amorphous SiO2 with 4.1 OH per nm², bis(cyclopentadienyl)dimethylhafnium adsorbed on a full inhibitor layer of (dimethylamino)trimethylsilane (bound by SiMe3(NMe2) + H* → SiC3H9* + C2H7N; 2.8 per nm²), 1.45 nm² cell, gas at 10 Pa / transition-state theory on ωB97M-V//r2SCAN+rVV10 (remark: not checked against measurements; one patch of a glass that a learned potential made; the slab has a lower form; with estimated vibrations) / log10 θ<sub>eq</sub> of the intact molecule at 250 °C, neglecting reactions: -8.0